Computed values

## Cd$_{4}$SnSiO$_{8}$ [P2/m, No. 10], pressure: 6 GPa
HSE06@PBE results
calculated electronic band gap: 2.39 eV

## CaHgGe [P63/mmc]
MS1 results
remark: doubtful: it includes the strain energy of another functional's geometry
enthalpy of formation: -0.55 eV per atom

## ilmenite CdSnO3 [R-3]
GW (G0W0 from r2SCAN) results
calculated minimum direct band gap: 2.806 eV
experiment: band gap 3.07 eV (ilmenite)

## ordered Sr$_{0.25}$Ca$_{0.75}$Ag [P3m1, No. 156]
DFT (r2SCAN) results
c$_{33}$: 25.22 GPa
c$_{44}$: 9.86 GPa
ν$_{VRH}$: 0.329
longitudinal wave speed c$_{L}$ in a polycrystal: 3.120 km s⁻¹
transverse wave speed c$_{T}$ in a polycrystalline solid: 1.576 km s⁻¹
elastic Debye temperature θ$_{D}$: 164.6 K

## Ba$_{4}$Zr$_{3}$Se$_{10}$ [I4/mmm, No. 139]
DFT (r2SCAN) results
volumetric mass density: 5.229 g/cm^3
average nearest-neighbor distance: 2.811 angstrom
cell length a: 5.244 angstrom
cell length c: 37.24 angstrom
average first-shell bond length around the Se site: 2.637 angstrom

## CsRbCdNiF6 [F-43m], spins ferromagnetic
hybrid DFT (HSE06) results
maximum site-projected spin moment: 1.804 μ_B

## EuHCl (europium hydride chloride) [P4/nmm, No. 129], [110] axis strained uniaxially by -1%
MVS results
maximum site-projected spin moment: 6.624 μ_B

## Fe2Ni [Immm]
DFT (PBEsol) results
net spin moment: 1.93 μB per atom

## Ir$_{4}$CuNi$_{3}$ [Fmm2, No. 42]
DFT (r2SCAN) results
cell volume per atom: 12.7 Å³/atom

## InSiGe2C3N [Pm]
DFT (PBEsol) results
enthalpy of formation: 0.18 eV per atom

## SrC2 [P-1]
DFT (PBEsol) results
calculated electronic band gap: 1.63 eV

## LiScPdNi [F$\bar{4}$3m, No. 216]
DFT (LDA) results
calculated electronic band gap: 0.00 eV